Calculated properties

Hf2ZrVN4 [Pmm2] | DFT-LDA (remark: doubtful: it includes the strain energy of another functional's geometry) | ΔEf -1.83 eV per atom
Mn3Sn2Al [Cmmm] | GGA-PBEsol (remark: not the ground state) | ΔEf 0.12 eV per atom
LaCu3Si [P4mm] | GGA-PBEsol | ΔEf -0.35 eV per atom
Au2CuSbS4 [I-42m] | PET-OMAD-S (machine-learned potential) | ΔEf -0.02 eV per atom
PdZn2 [Fm-3m] | DFT-LDA | ΔEf -0.19 eV per atom
ordered InTeBr0.5I0.5 [Cm] | LDA+SOC (remark: doubtful: it includes the strain energy of another functional's geometry) | ΔEf -0.54 eV per atom
CaMg3Au4 [P4/mmm] | GGA-PBEsol | ΔEf -0.61 eV per atom
NiAl2 [Fm-3m] | GGA-PBEsol | ΔEf -0.44 eV per atom
ZnAl2SnAs4 [I-42m] | r2SCAN+SOC | ΔEf -0.44 eV per atom
AuGaSTe [Cc] | OFR2 | ΔEf -0.34 eV per atom
Ba2AlO3Cl [P4/nmm] | GGA-PBEsol | ΔEf -2.84 eV per atom
HfAsP [P4/nmm] | DFT-LDA | ΔEf -0.95 eV per atom